Computed values

methyl-functionalized amorphous SiO$_{2}$ (model of SiOCH) with 2.8 Si-CH$_{3}$/nm² and 1.4 OH/nm², reaction C-H* + RuO4 → C-(RuO4·H)* at a full inhibitor layer of butanoic acid (bound by nPrCOOH + OH* → C4H7O2* + H2O; 0.7 per nm²), in-plane cell area 1.45 nm², pressure of the gas 10 Pa
functional: transition-state theory on optB88-vdW//r2SCAN+rVV10
remark: not checked against measurements; one patch of a glass that a learned potential made; the slab may have a lower form; with estimated vibrations
log10[k(250 °C)/s⁻¹] for the adsorbed precursor state reacting: 1.1